First-principles data

gas-phase abstraction Ru(PhEt)(chd) + F → Ru(cyclo[CH2CHCHCHCHCH])(PhEt) + HF, PhEt: ethylbenzene, chd: 1,3-cyclohexadiene / ωB97X-D3(BJ) / Hirshfeld charge on the Ru in the first product: 0.29 e / F-H distance (new bond in the second product): 0.93 Å / F-H Mayer bond order (new bond in the second product): 0.97 / Hirshfeld charge on the F in the second product: -0.22 e